Calculated properties

Formula & Method & Remark & Result \\
\hline
single V adatom on monolayer WSe2 & rev-vdW-DF2 & the same calculation in r2SCAN+rVV10 missed its lab check on barriers & hopping diffusion barrier in the easiest direction 0.570 eV \\
single Ir adatom on F-terminated Si(111) (one F per surface Si atom) & r2SCAN+rVV10 & this method missed its lab check on barriers; it lies within the top layers, so is no ordinary adatom; the saddle lies beneath the surface; may depend on the cell and k-mesh; an idealized termination & hopping diffusion barrier in the easiest direction 0.538 eV \\
one Au adatom on the Cu(111) surface biaxially compressed by 3% & r2SCAN+rVV10 & not checked against measurements & hopping diffusion barrier in the easiest direction 0.040 eV \\
Pb/GaN(10-10) (single adatom, bare surface) & HSE06//r2SCAN+rVV10 & the same calculation in r2SCAN+rVV10 missed its lab check on barriers; assumes that the spin changes freely along the path & hopping diffusion barrier in the easiest direction 0.525 eV; hopping diffusion barrier in the second easiest direction 1.260 eV \\
Ni_1 on Hf(0001) & GGA-PBEsol & the same calculation in r2SCAN+rVV10 missed its lab check on barriers & hopping diffusion barrier in the easiest direction 0.251 eV \\
Ga_1 on Ni(111) & RPBE & the same calculation in r2SCAN+rVV10 missed its lab check on barriers & hopping diffusion barrier in the easiest direction 0.056 eV \\
a single Mn adatom on Ag(111) under 3% of biaxial compression & r2SCAN+rVV10 & not checked against measurements & hopping diffusion barrier in the easiest direction 0.038 eV \\
Pb_1 on Ti(0001) & RPBE & the same calculation in r2SCAN+rVV10 missed its lab check on barriers & hopping diffusion barrier in the easiest direction 0.052 eV \\
individual germanium adatom on the surface of monolayer 1T-SnS2 & r2SCAN+rVV10 & this method missed its lab check on barriers; may depend on the cell and k-mesh & hopping diffusion barrier in the easiest direction 0.307 eV \\
one Au adatom on the Ta(110) surface biaxially compressed by 1.5% & RPBE & not checked against measurements & hopping diffusion barrier in the easiest direction 0.342 eV \\
a single Pt adatom on Ru(0001) under 3% of biaxial tension & RPBE & not checked against measurements & hopping diffusion barrier in the easiest direction 0.387 eV \\
Ag_1 on Rh(110) & RPBE & the same calculation in r2SCAN+rVV10 missed its lab check on barriers & hopping diffusion barrier in the easiest direction 0.351 eV; hopping diffusion barrier in the second easiest direction 0.736 eV; barrier for exchange with a surface atom 0.986 eV \\
one niobium atom adsorbed on the bare (001) face of β-phase Mo2N & RPBE & the same calculation in r2SCAN+rVV10 missed its lab check on barriers; the adatom is metastable, as it's lower once it enters or rearranges the surface & hopping diffusion barrier in the easiest direction 0.590 eV \\
single Pt adatom on graphene under 3% of biaxial tension & rev-vdW-DF2 & the same calculation in r2SCAN+rVV10 missed its lab check on barriers & hopping diffusion barrier in the easiest direction 0.160 eV \\
individual Sb adatom on the TiN(111) slab whose next-layer N sites are saturated with adsorbed NH & r2SCAN+rVV10 & this method missed its lab check on barriers; it has partly or wholly broken a bond of the surface; an idealized termination & hopping diffusion barrier in the easiest direction 0.837 eV \\
Au/RuAl(110) (single adatom, bare surface) & r2SCAN+rVV10 & this method missed its lab check on barriers; the program warned about an electronic state; the slab's magnetism may be an artefact & hopping diffusion barrier in the easiest direction 0.287 eV \\